First-principles data

r2SCAN meta-GGA predicts that Y<sub>8</sub>CoGa<sub>2</sub> intermetallic (C2/m) has a volume per atom of 27 A^3/atom.

r2SCAN meta-GGA predicts that Y<sub>3</sub>Co<sub>2</sub>Zn<sub>4</sub> intermetallic (C2/m) has a volume per atom of 19 A^3/atom.

r2SCAN meta-GGA predicts that SrMg2Si2 (I4/mmm) has a volume per atom of 23 A^3/atom.

r2SCAN+U predicts that CrP<sub>2</sub>O<sub>6</sub> (C2/c) has a volume per atom of 15 A^3/atom.

r2SCAN meta-GGA gives Cs<sub>3</sub>PO<sub>3</sub>F<sub>2</sub> (Fmm2) a volume per atom of 22 A^3/atom.

r2SCAN+rVV10 gives Cs<sub>2</sub>IBr (R-3m) a volume per atom of 52 A^3/atom.

r2SCAN meta-GGA predicts that Ba<sub>2</sub>SrMg<sub>9</sub> intermetallic (R-3m) has a volume per atom of 31 A^3/atom.

r2SCAN meta-GGA predicts that Sc6Mg2CO (Fm-3m) has a volume per atom of 19 A^3/atom.

r2SCAN meta-GGA gives PbCuIrO<sub>5</sub> (lead copper iridium oxide) (C2/c) a volume per atom of 13 A^3/atom.

r2SCAN meta-GGA predicts that Ba<sub>2</sub>Ir<sub>2</sub>Al<sub>3</sub> intermetallic (C2/m) has a volume per atom of 23 A^3/atom.

r2SCAN meta-GGA predicts that ZrTi<sub>2</sub>SnC (zirconium titanium tin carbide) (P4/mmm) has a volume per atom of 17 A^3/atom.

r2SCAN+rVV10 predicts that RbK2BiCl6 (R3) has a volume per atom of 34 A^3/atom.